Calculated properties

We ran DD-PBE0 on HSE06 geometries on an Al_{In}-N_{O} pair in bixbyite In2O3 (space group No. 206) (charge 0, spin 1/2, on the In site with 6 O at a mean 2.18 Å, about C1 symmetry, nucleus: In with 1 N at 2.16 Å and 5 O at 2.16 to 2.24 Å, 2.16 Å from the atom with the most spin) and found that its quadrupole coupling eQVzz/h of ¹¹⁵In is -176 MHz and its net spin on the atom (in its Voronoi cell) is -0.006 electrons.